Simulation summary

compound  symmetry  system  functional  remark  result
La2O2S3Sr2  C2/m  -  PBEsol  doubtful  hole conductivity effective mass (directional harmonic mean) 1.586 m₀
ordered GaTe0.75Se0.25  Pm  shear strain of +4.5% between the [100] and [010] directions  HSE06+D3(BJ)  without LO-TO splitting  highest optical phonon frequency at Γ 301 cm⁻¹
InNZn2  R-3m  -  r2SCAN  -  ΔH_f 0.14 eV atom⁻¹
Ga2SnTe  I-42d  -  TM  -  ΔH_f -0.08 eV atom⁻¹